Simulation summary

Laves phase CsBi2 in Fd-3m
functional: r2SCAN+rVV10
net magnetic moment μ: 0.00 μB/atom

Si2OS3 in P-31m
functional: DFT (r2SCAN)
net magnetic moment μ: 0.00 μB/atom

Ru4ZnSi3 in P4/nbm, no spin
functional: DFT (r2SCAN)
theoretical electronic band gap: 0.00 eV

zinc-blende gallium(III) nitride, temperature: 300, grain: 20
functional: DFT (r2SCAN)
r2SCAN Boltzmann-transport lattice thermal conductivity κ_l along the best-conducting direction at 300 K: 223.97 W/mK
isotropic average of the lattice thermal conductivity tensor at 300 K without isotopic disorder (phonon Boltzmann equation, r2SCAN meta-GGA): 322.46 W/mK
r2SCAN BTE 4ph share of heat-carrying phonon scattering at T = 300 K: 5.9 %
phonon mean free path at which the normalized cumulative κ_L reaches 0.5 (BTE with r2SCAN, T = 300 K): 289.4 nm
lattice thermal conductivity along the a axis at 300 K from the Boltzmann transport equation with r2SCAN: 223.97 W/mK
lattice contribution to the thermal conductivity along b at 300 K (Boltzmann transport, r2SCAN meta-GGA): 223.97 W/mK
lab value: GaN (P63mc): thermal conductivity = 2 W/(cm K) (single crystal, 1e+18 carriers per cm³, in the basal plane, 298 K, n-type, laser flash)